Simulation summary

HSE12s run on intermetallic MnPtNi4 [Cmmm, #65], +1.5% uniaxial strain along [100] finished: mean density of states in a window of roughly ±0.2 eV centred on E_F = 0.237 states/eV per atom, degree of spin polarisation around E_F = -27.34 %, maximum local spin moment = 4.468 μ_B, total energy per atom referenced to zero strain = 0.992 meV atom⁻¹, stress along the uniaxial loading direction (positive for tension) = 1.641 GPa
HSE run on Zr6WPt [I4/mmm], -1.6% uniaxial strain along [110] finished: mean density of states in a window of roughly ±0.2 eV centred on E_F = 0.803 states/eV per atom, total energy per atom referenced to zero strain = 2.766 meV atom⁻¹, stress along the uniaxial loading direction (positive for tension) = -2.818 GPa
SCAN+rVV10 run on Ag2Te2Se [C2/m, #12] finished: mean density of states in a window of roughly ±0.2 eV centred on E_F = 0.521 states/eV per atom
HSE06+D3(BJ) run on Pt2Se3Te [P3m1], at 0.5 GPa finished: mean density of states in a window of roughly ±0.2 eV centred on E_F = 0.217 states/eV per atom
r²SCAN+rVV10 run on lanthanum yttrium sulfide (LaYS2) [P4/mmm, #123] finished: mean density of states in a window of roughly ±0.2 eV centred on E_F = 0.522 states/eV per atom, average electron speed at the Fermi level = 7.113 10⁵ m/s
BEEF-vdW run on ruthenium aluminum germanide (Ru2Al2Ge) [P-3m1, #164] finished: mean density of states in a window of roughly ±0.2 eV centred on E_F = 0.530 states/eV per atom
r²SCAN run on intermetallic BaHg [Pm-3m, #221] finished: mean density of states in a window of roughly ±0.2 eV centred on E_F = 0.706 states/eV per atom, average electron speed at the Fermi level = 6.716 10⁵ m/s
DFT-LDA run on intermetallic TaMoAu2 [Pmmm, #47], on the lattice of TaMoIr2 finished: mean density of states in a window of roughly ±0.2 eV centred on E_F = 0.923 states/eV per atom, average electron speed at the Fermi level = 3.669 10⁵ m/s
BLYP run on Pt5SiP [P4/mmm, #123] finished: mean density of states in a window of roughly ±0.2 eV centred on E_F = 0.446 states/eV per atom
vdW-DF-cx run on iridium tin selenide (IrSnSe4) [C2/m, #12], +0.8% biaxial strain in the (100) plane finished: mean density of states in a window of roughly ±0.2 eV centred on E_F = 0.630 states/eV per atom, total energy per atom referenced to zero strain = 1.250 meV atom⁻¹, average in-plane stress (σ_xx + σ_yy)/2 (tensile > 0) = 1.085 GPa
GGA-PBEsol run on HfSi [Pnma], on the lattice of TiSi finished: mean density of states in a window of roughly ±0.2 eV centred on E_F = 0.194 states/eV per atom
HSE run on Mo4AlSiN2 [P-6m2, #187], on the lattice of Ti4AlSiN2 finished: mean density of states in a window of roughly ±0.2 eV centred on E_F = 0.746 states/eV per atom
GGA-PBEsol run on intermetallic NiBi2 [C2/m, #12], +1.6% uniaxial strain along [001] finished: mean density of states in a window of roughly ±0.2 eV centred on E_F = 0.459 states/eV per atom, total energy per atom referenced to zero strain = 1.241 meV atom⁻¹, stress along the uniaxial loading direction (positive for tension) = 1.041 GPa
WC run on Sc2GeSe [R-3m, #166], +3.38% shear strain between [0001] and [1-100] finished: mean density of states in a window of roughly ±0.2 eV centred on E_F = 0.221 states/eV per atom, average electron speed at the Fermi level = 5.168 10⁵ m/s
r²SCAN run on hafnium tantalum gallium carbide (HfTaGaC) [P-3m1, #164], -1% biaxial strain in the (11-20) plane finished: mean density of states in a window of roughly ±0.2 eV centred on E_F = 0.280 states/eV per atom, total energy per atom referenced to zero strain = 3.475 meV atom⁻¹, average in-plane stress (σ_xx + σ_yy)/2 (tensile > 0) = -3.720 GPa
r²SCAN+SOC run on Ti4InSiN2 [P-6m2, #187] finished: mean density of states in a window of roughly ±0.2 eV centred on E_F = 0.506 states/eV per atom
r²SCAN+rVV10 run on intermetallic Ti4NiAl [I422, #97] finished: mean density of states in a window of roughly ±0.2 eV centred on E_F = 1.331 states/eV per atom
OFR2 run on rhodium copper telluride (RhCuTe4) [P2/m, #10], at 2 GPa finished: mean density of states in a window of roughly ±0.2 eV centred on E_F = 0.381 states/eV per atom
r²SCAN run on RuCo5 [P-62m] finished: mean density of states in a window of roughly ±0.2 eV centred on E_F = 0.925 states/eV per atom, degree of spin polarisation around E_F = -48.80 %, maximum local spin moment = 1.933 μ_B
GGA-PBEsol run on lanthanum hafnium arsenide (LaHfAs) [P4/nmm, #129] finished: mean density of states in a window of roughly ±0.2 eV centred on E_F = 0.687 states/eV per atom, G_H = 33.98 GPa, polycrystalline Young's modulus (Hill) = 90.12 GPa, elastic stiffness constant C11 = 126.3 GPa, elastic stiffness constant C12 = 85.32 GPa, elastic stiffness constant C13 = 54.07 GPa
LAK run on cobalt aluminum germanide (Co3Al2Ge2) [Immm, #71], +0.5% biaxial strain in the (100) plane finished: mean density of states in a window of roughly ±0.2 eV centred on E_F = 0.395 states/eV per atom
r²SCAN+SOC run on vanadium rhodium carbide (V2RhC) [P6_3/mmc, #194] finished: mean density of states in a window of roughly ±0.2 eV centred on E_F = 0.736 states/eV per atom
OFR2 run on intermetallic Ti3MoIr2 [Cmmm, #65], -0.5% biaxial strain in the (001) plane finished: mean density of states in a window of roughly ±0.2 eV centred on E_F = 0.427 states/eV per atom, total energy per atom referenced to zero strain = 0.879 meV atom⁻¹, average in-plane stress (σ_xx + σ_yy)/2 (tensile > 0) = -1.605 GPa
HSE run on yttrium palladium phosphide (YPdP) [P6_3/mmc, #194], +3% biaxial strain in the (0001) plane (remark: doubtful: the k-mesh, or the interpolation on it, may be too coarse) finished: mean density of states in a window of roughly ±0.2 eV centred on E_F = 0.278 states/eV per atom
DFT-LDA run on intermetallic YPb2 [Cmcm, #63], +0.75% biaxial strain in the (100) plane finished: mean density of states in a window of roughly ±0.2 eV centred on E_F = 0.488 states/eV per atom
GGA-PBEsol run on ScTiCo4 [F-43m], on the lattice of ScHfCo4 finished: mean density of states in a window of roughly ±0.2 eV centred on E_F = 1.299 states/eV per atom, degree of spin polarisation around E_F = -35.26 %, maximum local spin moment = 0.842 μ_B
r²SCAN run on intermetallic Nb2Mo4IrPt [Pmmm, #47] finished: mean density of states in a window of roughly ±0.2 eV centred on E_F = 1.079 states/eV per atom
PBEsol+U+SOC run on barium molybdenum bismuth oxide (BaMoBiO6) [P312, #149] finished: mean density of states in a window of roughly ±0.2 eV centred on E_F = 0.303 states/eV per atom
HSE run on In4AsBi3 [R3m, #160], on the lattice of Ga4AsBi3 finished: mean density of states in a window of roughly ±0.2 eV centred on E_F = 0.032 states/eV per atom
HSE run on intermetallic CaZnSn [F-43m, #216] finished: mean density of states in a window of roughly ±0.2 eV centred on E_F = 0.090 states/eV per atom, G_H = 32.62 GPa, polycrystalline Young's modulus (Hill) = 79.50 GPa, elastic stiffness constant C11 = 94.70 GPa, elastic stiffness constant C12 = 23.30 GPa, elastic stiffness constant C44 = 30.71 GPa
HSE run on HfTi3CN3 [Pm-3m] finished: mean density of states in a window of roughly ±0.2 eV centred on E_F = 0.258 states/eV per atom
HSE run on titanium germanide (TiGe) [P2_13, #198], on the lattice of CrGe finished: mean density of states in a window of roughly ±0.2 eV centred on E_F = 0.563 states/eV per atom